{"formula": "Ta2W", "sg": "P4/mmm", "xc": "r2SCAN", "unit-cell edge length a [Å]": 3.243, "lattice constant c [Å]": 9.861}
{"formula": "shandite-type Ni3Pb2Se2", "sg": "R-3m", "case": "Ga replacing Pb (8-fold site), doped with 25% gallium", "xc": "PBEsol", "unit-cell edge length a [Å]": 5.398, "lattice constant c [Å]": 14.51, "average distance from the dopant site to its 8 nearest neighbors [Å]": 2.809, "volumetric strain based on volume per atom [%]": -4.324}
{"formula": "MoWO6", "sg": "P4mm", "xc": "PBEsol", "unit-cell edge length a [Å]": 5.304, "lattice constant c [Å]": 3.964}
{"formula": "Mo2S3Se", "sg": "P-6m2", "case": "Re replacing Mo (site 1 of 3), 1-in-12 replacement", "xc": "PBE+D3(BJ)", "unit-cell edge length a [Å]": 3.170, "lattice constant c [Å]": 24.43, "average distance from the dopant site to its 6 nearest neighbors [Å]": 2.451, "volumetric strain based on volume per atom [%]": -0.701}
{"formula": "Ba2TiNbO6", "sg": "P4/mmm", "xc": "PBE", "unit-cell edge length a [Å]": 4.086, "lattice constant c [Å]": 8.162}
{"formula": "Sc3GaN4", "sg": "R-3m", "case": "S replacing N (next to 3 Ga and 3 Sc), doped with 6.25% sulfur", "xc": "PBE", "unit-cell edge length a [Å]": 3.197, "lattice constant c [Å]": 31.09, "average distance from the dopant site to its 6 nearest neighbors [Å]": 2.404, "volumetric strain based on volume per atom [%]": 3.358}
{"formula": "ScSbO4", "sg": "I-4", "xc": "r2SCAN", "unit-cell edge length a [Å]": 6.060, "lattice constant c [Å]": 8.705}
{"formula": "NaMg4Sc", "sg": "F-43m", "case": "Hf substituting for Sc, 1 in 4", "xc": "PBEsol", "unit-cell edge length a [Å]": 8.359, "average distance from the dopant site to its 16 nearest neighbors [Å]": 3.463, "volumetric strain based on volume per atom [%]": -1.422}
{"formula": "Sc3Al2N5", "sg": "R-3m", "xc": "PBEsol", "unit-cell edge length a [Å]": 3.060, "lattice constant c [Å]": 37.16}
{"formula": "Zn2SSe", "sg": "R3m", "case": "As replacing Se, 1-in-7 replacement", "xc": "PBEsol", "unit-cell edge length a [Å]": 3.865, "lattice constant c [Å]": 19.19, "average distance from the dopant site to its 4 nearest neighbors [Å]": 2.374, "volumetric strain based on volume per atom [%]": -0.150}
{"formula": "K2TaNbO6", "sg": "P4/mmm", "xc": "LDA", "unit-cell edge length a [Å]": 3.953, "lattice constant c [Å]": 7.906}
{"formula": "Ir2P", "sg": "Fm-3m", "case": "Mn replacing Ir, 1-in-16 replacement", "xc": "PBE", "unit-cell edge length a [Å]": 5.586, "average distance from the dopant site to its 4 nearest neighbors [Å]": 2.468, "volumetric strain based on volume per atom [%]": -0.235}
{"formula": "MgCuO2", "sg": "P21/m", "xc": "r2SCAN", "unit-cell edge length a [Å]": 7.442, "b [Å]": 2.862, "lattice constant c [Å]": 7.459, "conventional unit cell angle β [degrees]": 97.89}
{"formula": "HfZrSi2S2", "sg": "P4mm", "case": "Ti replacing Zr, 1-in-4 replacement", "xc": "PBEsol", "unit-cell edge length a [Å]": 3.498, "lattice constant c [Å]": 7.918, "average distance from the dopant site to its 9 nearest neighbors [Å]": 2.664, "volumetric strain based on volume per atom [%]": -1.442}
{"formula": "VTaC2", "sg": "I41/amd", "case": "W replacing Ta, 1-in-8 replacement", "xc": "PBEsol", "unit-cell edge length a [Å]": 4.304, "lattice constant c [Å]": 8.560, "average distance from the dopant site to its 6 nearest neighbors [Å]": 2.148, "volumetric strain based on volume per atom [%]": -0.559}
{"formula": "MoSi2-type Hf2Cu", "case": "Mn replacing Hf, 1-in-18 replacement", "xc": "PBE", "unit-cell edge length a [Å]": 3.158, "lattice constant c [Å]": 11.14, "average distance from the dopant site to its 12 nearest neighbors [Å]": 2.977, "volumetric strain based on volume per atom [%]": -1.482}